{"formula": "AgZr2", "sg": "I4/mmm", "case": "P = 1.5 GPa", "xc": "GGA-PBE", "density of states N(E) averaged over approximately EF ± 0.2 eV [states/eV per atom]": 0.652, "average electron speed at the Fermi level [10⁵ m/s]": 4.245}
{"formula": "Ni2In-type dimagnesium stannide", "sg": "P6_3/mmc", "xc": "GGA-PBEsol", "remark": "doubtful", "density of states N(E) averaged over approximately EF ± 0.2 eV [states/eV per atom]": 0.351, "Drude ħω_p (ab-plane component) [eV]": 5.829}
{"formula": "CN3Ru3Ti", "sg": "P3m1", "case": "lattice parameters set to TiMo3CN3 values", "xc": "GGA-PBE", "density of states N(E) averaged over approximately EF ± 0.2 eV [states/eV per atom]": 0.807, "degree of spin polarisation around EF [%]": -0.67, "maximum local spin moment [Bohr magnetons]": 0.372}
{"formula": "PdAuAg6", "sg": "P4/mmm", "xc": "GGA-PBEsol", "density of states N(E) averaged over approximately EF ± 0.2 eV [states/eV per atom]": 0.234}
{"formula": "FeIn2MnO6", "sg": "P-6m2", "xc": "GGA-PBEsol", "density of states N(E) averaged over approximately EF ± 0.2 eV [states/eV per atom]": 0.205, "degree of spin polarisation around EF [%]": 0.58, "maximum local spin moment [Bohr magnetons]": 3.889}
{"formula": "NbS2Sn", "sg": "P6_3/mmc", "case": "P = 4.5 GPa", "xc": "r²SCAN", "density of states N(E) averaged over approximately EF ± 0.2 eV [states/eV per atom]": 0.298}
{"formula": "ordered Mn3Ga0.5Al0.5", "sg": "Cmmm", "case": "biaxially strained by +0.8% in the (001) plane", "xc": "GGA-PBEsol", "density of states N(E) averaged over approximately EF ± 0.2 eV [states/eV per atom]": 0.923, "degree of spin polarisation around EF [%]": -49.29, "maximum local spin moment [Bohr magnetons]": 2.559, "strain energy per atom [meV/atom]": 1.245, "mean in-plane stress σ∥ (positive = tensile) [GPa]": 2.410}
{"formula": "Ni2Ge (dinickel germanide)", "sg": "P6_3/mmc", "xc": "r²SCAN", "density of states N(E) averaged over approximately EF ± 0.2 eV [states/eV per atom]": 0.587}